DFT results

Crystal & Symmetry & System & Theory & Remark & Result \\
\hline
InAlPAs & #156 & -0.75% isotropic strain within the (0001) plane & GFN1-xTB (tight binding) & - & energy difference ΔE with respect to the unstrained lattice 1.101 meV/atom; direction-averaged in-plane stress σip (positive for tension) -0.979 GPa \\
rutile SnO2 & P42/mnm & +4.5% biaxial strain in the (001) plane, other dimensions held & DFT (PBEsol) & - & energy difference ΔE with respect to the unstrained lattice 49.20 meV/atom; direction-averaged in-plane stress σip (positive for tension) 12.92 GPa \\
zincblende zinc(II) oxide & - & under uniaxial strain of -2% in the [001] direction & Tersoff (force field) & - & energy difference ΔE with respect to the unstrained lattice 1.198 meV/atom; uniaxial stress (+ tensile, − compressive) -1.415 GPa \\
titanium diantimonide & #140 & +1% isotropic strain within the (001) plane & DFT (PBEsol) & - & energy difference ΔE with respect to the unstrained lattice 2.601 meV/atom; direction-averaged in-plane stress σip (positive for tension) 1.886 GPa \\
tetragonal titanium dihydride & - & applied [001]–[110] shear of +1.12% & PET-OMAD-S (machine-learned potential) & - & energy difference ΔE with respect to the unstrained lattice 0.099 meV/atom; shear component of the stress tensor 0.275 GPa \\
delafossite CuRhO2 & R-3m & +0.8% biaxial strain in the (0001) plane & MACE-MPA-0+D3(BJ) (machine-learned potential) & - & energy difference ΔE with respect to the unstrained lattice 0.721 meV/atom; direction-averaged in-plane stress σip (positive for tension) 1.228 GPa \\
boron nitride & #216 & (001) biaxial strain, ε∥ = -4.5%, ε⊥ = 0 & revTPSS & - & energy difference ΔE with respect to the unstrained lattice 79.95 meV/atom; direction-averaged in-plane stress σip (positive for tension) -51.89 GPa \\
rocksalt sodium bromide & - & +1% isotropic strain within the (111) plane & PBEsol+D3(BJ) & - & energy difference ΔE with respect to the unstrained lattice 0.470 meV/atom; direction-averaged in-plane stress σip (positive for tension) 0.370 GPa \\
2H-silicon carbide & - & under uniaxial strain of -1.2% in the [0001] direction & DFT-LDA & - & energy difference ΔE with respect to the unstrained lattice 2.615 meV/atom; uniaxial stress (+ tensile, − compressive) -6.953 GPa \\
beta-brass (CuZn) & Pm-3m & +2% biaxial strain in the (111) plane, other dimensions held & SevenNet-0 (machine-learned potential) & - & energy difference ΔE with respect to the unstrained lattice 7.849 meV/atom; direction-averaged in-plane stress σip (positive for tension) 4.630 GPa \\
zirconium oxide & #137 & under uniaxial strain of +1% in the [110] direction & rigid-ion Morse (force field) & doubtful & energy difference ΔE with respect to the unstrained lattice 2.153 meV/atom; uniaxial stress (+ tensile, − compressive) 6.249 GPa \\
aluminum arsenide & - & -0.75% isotropic strain within the (001) plane & PBE+D3(BJ) & - & energy difference ΔE with respect to the unstrained lattice 0.899 meV/atom; direction-averaged in-plane stress σip (positive for tension) -0.835 GPa \\
platinum & - & -2.4% uniaxial deformation along [110], cell otherwise fixed & GFN1-xTB (tight binding) & - & energy difference ΔE with respect to the unstrained lattice 3.685 meV/atom; uniaxial stress (+ tensile, − compressive) -4.667 GPa \\
Mg3ZnO4 & I4/mmm & +2.4% biaxial strain in the (001) plane & DFT (PBE) & - & energy difference ΔE with respect to the unstrained lattice 8.193 meV/atom; direction-averaged in-plane stress σip (positive for tension) 5.624 GPa \\
brucite MgH2O2 & #164 & +3% isotropic strain within the (0001) plane & PET-OMat-S+D3(BJ) (machine-learned potential) & - & energy difference ΔE with respect to the unstrained lattice 8.639 meV/atom; direction-averaged in-plane stress σip (positive for tension) 5.542 GPa \\
ScAlN2 & P4/mmm & -0.5% uniaxial strain along [110] & CHGNet 0.3.0 (machine-learned potential) & - & energy difference ΔE with respect to the unstrained lattice 0.142 meV/atom; uniaxial stress (+ tensile, − compressive) -0.751 GPa \\
zinc-blende GaSb & F-43m & -3.6% biaxial strain in the (001) plane, other dimensions held & PET-MAD-S 1.6 (machine-learned potential) & - & energy difference ΔE with respect to the unstrained lattice 28.18 meV/atom; direction-averaged in-plane stress σip (positive for tension) -4.748 GPa \\
magnesia & - & (001) biaxial strain, ε∥ = +2.4%, ε⊥ = 0 & r2SCAN+D3(BJ) & - & energy difference ΔE with respect to the unstrained lattice 13.21 meV/atom; direction-averaged in-plane stress σip (positive for tension) 8.943 GPa \\
zinc-blende GaAs & F-43m & +2.25% shear strain between [110] and [001] & GFN1-xTB (tight binding) & - & energy difference ΔE with respect to the unstrained lattice 1.342 meV/atom; shear component of the stress tensor 0.813 GPa \\
B2 MgY & #221 & +2.4% uniaxial deformation along [110], cell otherwise fixed & MEAM (force field) & - & energy difference ΔE with respect to the unstrained lattice 3.617 meV/atom; uniaxial stress (+ tensile, − compressive) 1.776 GPa \\
anti-La2O3-type Mg3Sb2 & - & +2% uniaxial deformation along [11-20], cell otherwise fixed & MACE-MPA-0 (machine-learned potential) & - & energy difference ΔE with respect to the unstrained lattice 2.074 meV/atom; uniaxial stress (+ tensile, − compressive) 1.208 GPa \\
NaTlO2 & #166 & -1% isotropic strain within the (0001) plane & PET-MAD-S 1.6 (machine-learned potential) & - & energy difference ΔE with respect to the unstrained lattice 1.879 meV/atom; direction-averaged in-plane stress σip (positive for tension) -2.282 GPa \\
potassium tantalum oxide & #221 & under uniaxial strain of -1.5% in the [001] direction & r2SCAN meta-GGA & - & energy difference ΔE with respect to the unstrained lattice 4.295 meV/atom; uniaxial stress (+ tensile, − compressive) -7.065 GPa \\
antifluorite rubidium sulphide & - & +2.4% isotropic strain within the (110) plane & PET-OMat-S (machine-learned potential) & - & energy difference ΔE with respect to the unstrained lattice 3.878 meV/atom; direction-averaged in-plane stress σip (positive for tension) 0.616 GPa \\